Formula	Space group	Method	n_o(589 nm)	RI at 589 nm (along c)
NaLaIn₂Br₆	#146	r2SCAN+rVV10 shifted to the HSE06 gap	2.05	2.02